Calculated properties

When the band of the O-H stretch of OH bonded to Si (one mode per cell) at the reacting site after the step Si-O-H* + HfCl4 → Si-O-HfCl3* + HCl (earlier: SiCl4 binds at O-H and loses Cl as HCl, then H2O replaces the grafted group's Cl with OH, releasing HCl (three times)) on SiO$_2$(101) (α-cristobalite, 4.9 single silanols/nm²) (1.6 nm² surface cell) is calculated with DFT (PBEsol) (remark: such values missed their lab check in r2SCAN+rVV10; the product may have lower forms), the harmonic frequency ω is 3759 1/cm.